DFT-HSE06 run on Ba2TiBiSe6 (R-3) (remark: doubtful: the average over energy may be far from the value at the Fermi level itself, and can even change the other way) finished: D(E) averaged from about 0.2 eV below to about 0.2 eV above E_F = 0.468 states/eV per atom